With DFT (r2SCAN), we obtain for Ga substituting for Si in ZrNi2Si2 [I4/mmm] (10% Ga) a density of states within about 0.4 eV of the Fermi level of 0.606 states/eV per atom. Calculations on a Vac_La^0 center in tetragonal LaAu2Zn2 [I4/mmm, No. 139] (supercell of 25 atoms) with DFT (PBEsol) yield a density of states within about 0.4 eV of the Fermi level of 0.534 states/eV per atom. With hybrid DFT (HSE06), we obtain for a Li_Zn center in orthorhombic LaPdZn [Pnma, No. 62] (on 1 of 8 sublattice sites) a density of states within about 0.4 eV of the Fermi level of 0.512 states/eV per atom. With hybrid DFT (HSE06), we obtain for As substituting for Sn in TaSn2 [P3212] (1 in 18) a density of states within about 0.4 eV of the Fermi level of 0.334 states/eV per atom. Calculations on La2AsSe [Pmmn] with DFT (PBEsol) yield a density of states within about 0.4 eV of the Fermi level of 0.394 states/eV per atom. Calculations on a Ga_Pd center in 1T-palladium ditelluride (on 1 of 9 sublattice sites) with rev-vdW-DF2 yield a density of states within about 0.4 eV of the Fermi level of 0.492 states/eV per atom. Calculations on a Pb_Ir center in tetragonal LaIr2B2N [I4/mmm, No. 139] (on 1 of 10 sublattice sites) with BEEF-vdW yield a density of states within about 0.4 eV of the Fermi level of 0.336 states/eV per atom. Calculations on a B_O center in cubic Y6In2CO [Fm-3m, No. 225] (on 1 of 4 sublattice sites) with DFT (LDA) yield a density of states within about 0.4 eV of the Fermi level of 0.391 states/eV per atom.